Simulation summary

MnPTe3, sheet, in-plane strain: -1.5%, biaxial by LDA (remark: doubtful) => energy difference ΔE with respect to the unstrained lattice 5.316 meV/atom
FeCo5 (space group P2/m, No. 10), [010], [001] shear strain component = +3.6% by EAM (force field) => energy difference ΔE with respect to the unstrained lattice 1.955 meV/atom, τ 1.679 GPa